* Mn<sub>5</sub>PdS<sub>8</sub> in C2/m, temperature: 300: Boltzmann equation in r2SCAN (remark: without scattering by electrons or spins; metallic, and in good metals electrons carry most of the heat; the lattice part leaves out scattering by electrons, so may be too high) r²SCAN-calculated mean κ<sub>ph</sub> at room temperature 5.86 W/mK, smallest principal value of the lattice thermal conductivity tensor at room temperature from the Boltzmann transport equation with r²SCAN 5.55 W/mK, ratio of κ<sub>L</sub> in the most conductive direction to that in the least conductive at room temperature (Boltzmann transport, r²SCAN) 1.15
* Lu2O2(CN2) in P-3m1, (01-11) surface: DFT-r2SCAN γ<sub>surf</sub> 0.82 J m⁻²
* Tb<sub>2</sub>CTe in P6<sub>3</sub>/mmc: DFT-HSE06 crystallographic density D<sub>x</sub> 8.42 g/cm³, formation energy with respect to competing phases -24 meV/atom
* Hf<sub>3</sub>Ti<sub>7</sub>Ga<sub>3</sub>Sb<sub>3</sub> in P-62m: Eliashberg theory (on r2SCAN's linear response, with PBEsol's spin-orbit correction) Sommerfeld coefficient γ (r2SCAN, SOC-corrected where applicable) 23.20 mJ/(mol K²), anisotropic Eliashberg T<sub>c</sub> (r2SCAN, with any spin-orbit correction) 0.0 K, λ 0.27, isotropic Eliashberg T<sub>c</sub> 0.0 K, electron–phonon coupling constant times mean square phonon energy (r2SCAN, including any spin–orbit correction) 115 meV², logarithmic moment ω<sub>log</sub> of the Eliashberg spectral function at the r2SCAN level, after any spin-orbit correction 16.6 meV